| Formula | Case | Theory | Remark | Result |
|---|---|---|---|---|
| C adsorbed on Ti(0001) | C areal density 1.9 nm⁻², minimum-energy site | rev-vdW-DF2 | magnetic, but relaxed without spin | largest host-lattice atomic displacement u_max 0.81 Å; host strain energy E_strain 0.91 eV |
| the transition state for diffusion of O into the Si-terminated NbSi2(10-12) surface | 1.0 O atoms/nm², between its most stable site on the surface and that up to 2.15 Å deep | rev-vdW-DF2 | the saddle leads to a state with a displaced host atom | largest host-lattice atomic displacement u_max 1.50 Å; host strain energy E_strain 1.78 eV |
| first-order saddle point for H diffusion into the ferromagnetic Ni(111) surface | end states: most stable surface site and most stable subsurface site down to 2.15 Å, moving atom: the most weakly adsorbed of 7 H per cell (14.7 nm⁻²), others remain adsorbed | rev-vdW-DF2 | the saddle leads to a state with another adatom moved | largest H-induced displacement of a host atom (all H atoms in the cell combined) 0.13 Å; E_strain of the host lattice (whole cell, due to all H atoms) 0.25 eV |
| atomic O on the stepped Rh(211) surface | the most weakly bound atom of an adsorbed layer of 9.9 O atoms/nm² (7 per cell), with the others left on the surface, most stable site | rev-vdW-DF2 | - | largest O-induced displacement of a host atom (all O atoms in the cell combined) 0.29 Å; E_strain of the host lattice (whole cell, due to all O atoms) 1.11 eV |
| interstitially dissolved P in the subsurface region of NiAl(110) terminated by Al and Ni | P in its lowest-energy position at 2.15–4.3 Å depth, 1.4 atoms nm⁻² | rev-vdW-DF2 | a host atom moved far off its site; metastable, as a structure with a displaced host atom lies lower | largest host-lattice atomic displacement u_max 1.48 Å; host strain energy E_strain 3.84 eV |
| transition state for diffusion of F into the Si/Ti-terminated C54-TiSi2(131) surface | axes a < b < c, the most weakly bound atom of an adsorbed layer of 9.5 F atoms/nm² (7 per cell), with the others left on the surface, between its most stable site up to 2.15 Å deep and that 2.15 to 4.3 Å deep | rev-vdW-DF2 | the saddle leads to a state with a displaced host atom | largest F-induced displacement of a host atom (all F atoms in the cell combined) 1.04 Å; E_strain of the host lattice (whole cell, due to all F atoms) 3.57 eV |
| transition-state structure for Cl diffusing into IrSi(011) (Si termination) | b<a<c, 1.3 Cl/nm², connecting the ground-state surface site and the ground-state site at depth ≤ 2.15 Å | rev-vdW-DF2 | a whole plane shifted sideways, so it may depend on the slab's size; the saddle leads to a state with a displaced host atom | largest host-lattice atomic displacement u_max 1.35 Å; host strain energy E_strain 3.88 eV |
| the transition state for diffusion of B into the Al/Ru-terminated RuAl(110) surface | 1.3 B atoms/nm², between its most stable site on the surface and that up to 2.15 Å deep | rev-vdW-DF2 | - | largest host-lattice atomic displacement u_max 1.20 Å; host strain energy E_strain 1.74 eV |
| barrier-top configuration for N diffusion into stepped Ir(211) | end states: most stable surface site and most stable subsurface site down to 2.15 Å, moving atom: the most weakly adsorbed of 4 N per cell (5.5 nm⁻²), others remain adsorbed | rev-vdW-DF2 | - | largest N-induced displacement of a host atom (all N atoms in the cell combined) 0.97 Å; E_strain of the host lattice (whole cell, due to all N atoms) 2.74 eV |
| transition state for diffusion of O into the N-terminated ε-TaN(10-11) surface | 4.8 oxygen atoms per square nanometre adsorbed (4 per cell), the most weakly bound one between its most stable site up to 2.15 Å deep and its most stable site 2.15 to 4.3 Å deep, the others staying on the surface | rev-vdW-DF2 | the saddle leads to a state with a displaced host atom | largest O-induced displacement of a host atom (all O atoms in the cell combined) 1.93 Å; E_strain of the host lattice (whole cell, due to all O atoms) 4.66 eV |
| transition-state structure for O diffusing into the Pd(111) slab | end states: most stable surface site and most stable subsurface site down to 2.15 Å, moving atom: the most weakly adsorbed of 6 O per cell (10.1 nm⁻²), others remain adsorbed | rev-vdW-DF2 | the highest saddle may be that of a move along the surface; the saddle leads to a state with another adatom moved | largest O-induced displacement of a host atom (all O atoms in the cell combined) 1.03 Å; E_strain of the host lattice (whole cell, due to all O atoms) 1.24 eV |